{"formula": "Y4N2Te2S", "sg": "#12", "xc": "DFT (r2SCAN)", "effective mass of holes in the b direction [m0]": 0.16, "mh* (16° from c*) [m0]": 1.1, "hole eff. mass (16° from a) [m0]": 1.6}
{"formula": "Sr3Ge5 (strontium germanide)", "sg": "#189", "xc": "DFT (r2SCAN)", "ε2^inter(3 eV)": 11, "ε2^inter(5 eV)": 6.5}
{"formula": "Tl3La2US6 (thallium lanthanum uranium sulfide)", "sg": "#12", "xc": "r²SCAN+rVV10", "effective mass of conduction electrons along a direction inclined 2° to the reciprocal lattice vector a* [m0]": 1.0, "me* along b [m0]": 1.8, "electron effective mass me* at 2° from c [m0]": 3.0}
{"formula": "Zn-Ga-Al compound ZnGa6Al", "sg": "#12", "xc": "DFT (r2SCAN)", "maximum ρλ over the transport axes [×10⁻¹⁶ Ω m²]": 12.3}